DFT results

r²SCAN+U predicts that K2Fe2O3 [P21/c] has a shear modulus G of 23 GPa and a Young's modulus of elasticity of 61 GPa.
r2SCAN meta-GGA predicts that Hf1 Li2 Mg9 Ni4 O16 [I4/mmm, no. 139] has a shear modulus G of 112.5 GPa and a Young's modulus of elasticity of 275 GPa.
r2SCAN meta-GGA gives Al2 Cu1 S4 [Fd-3m, no. 227] a shear modulus G of 34 GPa and a Young's modulus of elasticity of 91 GPa.
r2SCAN meta-GGA gives Fe1 Y2 [Pnma, no. 62] a shear modulus G of 25 GPa and a Young's modulus of elasticity of 64 GPa.
r2SCAN meta-GGA predicts that zinc blende MnAs has a shear modulus G of 4 GPa and a Young's modulus of elasticity of 11 GPa.
r2SCAN meta-GGA gives Mn1 O3 Ti17 [R3m, no. 160] a shear modulus G of 68 GPa and a Young's modulus of elasticity of 174 GPa.
r2SCAN meta-GGA gives Ta27Os16C26 [P-3] (no spin) a shear modulus G of 176 GPa and a Young's modulus of elasticity of 451 GPa.
r²SCAN+rVV10 gives La1 Ru1 Si1 [P4/nmm, no. 129] a shear modulus G of 41 GPa and a Young's modulus of elasticity of 104 GPa.
r2SCAN meta-GGA predicts that Ir1 Mg3 O6 [R-3, no. 148] has a shear modulus G of 70 GPa and a Young's modulus of elasticity of 180 GPa.
r2SCAN meta-GGA gives Ge2 Zr1 [Cmcm, no. 63] a shear modulus G of 78.8 GPa and a Young's modulus of elasticity of 193 GPa.
r2SCAN meta-GGA predicts that Ba1 Fe2 Ge2 [I4/mmm, no. 139] has a shear modulus G of 35 GPa and a Young's modulus of elasticity of 85 GPa.
r²SCAN+U predicts that KFeO2 [Pbca] has a shear modulus G of 26 GPa and a Young's modulus of elasticity of 69 GPa.
r2SCAN meta-GGA predicts that Lu2 Mn3 Ru1 [P6_3/mmc, no. 194] has a shear modulus G of 44 GPa and a Young's modulus of elasticity of 111 GPa.
r2SCAN meta-GGA predicts that L10 MnIr has a shear modulus G of 150.6 GPa and a Young's modulus of elasticity of 369 GPa.
r²SCAN+rVV10 predicts that Cd1 Ge1 N2 [P4_12_12, no. 92] has a shear modulus G of 64 GPa and a Young's modulus of elasticity of 170 GPa.
r2SCAN meta-GGA gives ordered ScAs0.5P0.5 [R-3m, no. 166] a shear modulus G of 65 GPa and a Young's modulus of elasticity of 160 GPa.